| Formula | Symmetry | Functional | Real permittivity ε′ at 633 nm | Optical dielectric constant (imaginary part, 633 nm) |
|---|---|---|---|---|
| ScZr | Pnma | DFT-r2SCAN | 0.21 | 23 |
| La4NiIr2 | C2/m | DFT-r2SCAN | -0.30 | 16 |
| Ba2Pd6SnSi | C2/m | DFT-r2SCAN | 1.5 | 18 |
| ZrNbRh6 | P63/mmc | DFT-r2SCAN | 11 | 31 |
| Ag2Ga2Bi | P4/mbm | DFT-r2SCAN | -30 | 26 |
| ScRh2Ge | Cmcm | DFT-r2SCAN | 4.2 | 21 |
| LaNiSb | P-6m2 | DFT-r2SCAN | 4.6 | 11 |
| BiPt3O6 | Cmmm | DFT-r2SCAN | 9.5 | 5.3 |